Simulation summary

| compound | symmetry | case | experiment | theory | remark | result |
|---|---|---|---|---|---|---|
| Ca4ReN4 | #2 | - | - | DFT-r2SCAN | - | density 4.85 g/cm³; energy above competing phases 76 meV/atom; cohesive energy 4.82 eV/atom |
| tetragonal SiS2 | #122 | - | SiS2 (Ibam): density = 2020 kg/m³ (298 K), cohesive energy = 4.21 eV per atom (heats of formation) | DFT-r2SCAN | - | density 2.28 g/cm³; energy above competing phases 22 meV/atom; cohesive energy 4.26 eV/atom |
| HfNb2C2 | #166 | - | - | DFT-r2SCAN | - | volume 13.5 Å³ per atom |
| Sb2TeBr | #166 | - | - | HSEsol | - | volume 33.0 Å³ per atom |
| Ti8In4BN3 | P-3m1 | - | - | DFT-r2SCAN | without scattering by electrons; metallic, and in good metals electrons carry most of the heat; the lattice part leaves out scattering by electrons, so may be too high | lattice thermal conductivity along a at 300 K by the Boltzmann equation in r2SCAN 17.55 W/(m K); lattice thermal conductivity along b at 300 K by the Boltzmann equation in r2SCAN 17.55 W/(m K); lattice thermal conductivity along c at 300 K by the Boltzmann equation in r2SCAN 7.54 W/(m K); mean lattice thermal conductivity with one isotope of each element at 300 K by the Boltzmann equation in r2SCAN 14.85 W/(m K); lattice thermal conductivity in its best direction at 300 K by the Boltzmann equation in r2SCAN 17.55 W/(m K) |
| CeMg(PO4)2 | I-4m2 | - | - | r2SCAN+rVV10 | - | bulk modulus 140 GPa |
| LaTa7O19 | #188 | - | - | r2SCANh | - | calculated band gap 4.54 eV |
| Ca3PbSe4 | #47 | - | - | r2SCAN+rVV10 | - | magnetic moment 0.00 μB per atom |
| ilmenite NaNbO3 | - | - | NaNbO3 (Pbcm): bulk modulus = 157.5 GPa (298 K) | DFT-PBEsol | - | bulk modulus 82 GPa |
| Ce7ZrO16 | #123 | - | - | DFT-r2SCAN | - | calculated band gap 2.12 eV |
| SrAs2P | #12 | - | - | DFT-r2SCAN | without scattering by electrons | lattice thermal conductivity along a at 300 K by the Boltzmann equation in r2SCAN 3.68 W/(m K); lattice thermal conductivity along b at 300 K by the Boltzmann equation in r2SCAN 2.74 W/(m K); lattice thermal conductivity along c at 300 K by the Boltzmann equation in r2SCAN 2.10 W/(m K); mean lattice thermal conductivity with one isotope of each element at 300 K by the Boltzmann equation in r2SCAN 2.75 W/(m K); lattice thermal conductivity in its best direction at 300 K by the Boltzmann equation in r2SCAN 3.68 W/(m K) |
| HP-Bi2O3 | #159 | - | - | HSE06, with r2SCAN's spin-orbit correction | - | calculated band gap in the photodiode 2.51 eV |
| BaMn2O4 | #60 | (010) slab | - | DFT-r2SCAN | - | surface energy 0.69 J/m² |
| Cu2FeO4 | Imma | - | - | r2SCAN+U | - | density 5.72 g/cm³; energy above competing phases 110 meV/atom |
| Li2Ti4O9 | #12 | - | - | DFT-HSE06 | - | calculated band gap 4.93 eV |
| Ti3PbN | Cmcm | - | - | the Boltzmann equation for a metal (r2SCAN, scaled by Ziman's formula, with PBEsol's spin-orbit correction) | - | phonon-limited resistivity at 77 K by Ziman's formula in r2SCAN, with any correction for spin-orbit coupling 7.52 μΩ cm |
| MgCN2 | #166 | temperature: 300 | - | DFT-HSE06 | - | lattice thermal conductivity in its best direction at 300 K by the Boltzmann equation in HSE06 25.84 W/(m K); mean lattice thermal conductivity with one isotope of each element at 300 K by the Boltzmann equation in HSE06 22.52 W/(m K); share of the heat-carrying phonons' scattering that is by four-phonon collisions at 300 K by the Boltzmann equation in HSE06 27.8 %; free path beyond which half of the heat is carried at 300 K by the Boltzmann equation in HSE06 19.3 nm; lattice thermal conductivity along a at 300 K by the Boltzmann equation in HSE06 19.80 W/(m K); lattice thermal conductivity along b at 300 K by the Boltzmann equation in HSE06 19.80 W/(m K) |
| PdAu4In2 | I4/mmm | - | - | DFT-r2SCAN | - | formation energy -0.21 eV per atom |
| Mg2Zn17 | R-3m | - | - | DFT-r2SCAN | - | volume 15.3 Å³ per atom |
| TlSmTe2 | R-3m | - | - | r2SCANh | - | static dielectric constant 21.1 |
| MgZr3 | #223 | - | - | DFT-r2SCAN | - | volume 22.8 Å³ per atom |
| Ti4ON3 | #221 | - | - | linear response in r2SCAN | - | electron-phonon coupling λ 1.19 |
| Sc3Pt4Zn | #123 | - | - | DFT-r2SCAN | - | shear modulus 53 GPa; Young's modulus 143 GPa |
| Rb2NaMnF6 | #139 | - | - | r2SCAN+U, with HSE06's ε∞ | - | highest vibration at Γ, with the longitudinal shift 614 cm⁻¹; static birefringence 0.02 |
| Ti5Sn2 | #12 | (001) slab | - | DFT-r2SCAN | - | work function 3.02 eV |
| Nb3MoSe2S6 | #44 | - | - | rev-vdW-DF2 | - | formation energy -1.01 eV per atom |
| MnGaGeO5 | Pnnm | - | - | PBEsol+DMFT at 600 K with no U on the anions, paramagnetic, at long wavelengths | - | long-wave refractive index by DMFT 1.951 |
| SrSe3 | #7 | - | - | r2SCAN+rVV10 | - | density 4.77 g/cm³; energy above competing phases 45 meV/atom; cohesive energy 3.66 eV/atom |
| Zr8Sn | #139 | - | - | DFT-r2SCAN | - | shear modulus 40 GPa; Young's modulus 107 GPa |
| LuMoO4 | #2 | (10-1) slab | - | DFT-r2SCAN | - | surface energy 0.85 J/m² |
| PdAu2Pb2 | #15 | - | - | DFT-r2SCAN | - | phonon-limited resistivity at 300 K 33.1 μΩ cm |
| SiTe | #36 | - | - | G₀W₀@r2SCAN, with spin-orbit coupling where it matters, at 300 K | - | density-of-states mass of the electrons by G0W0 0.62 mₑ |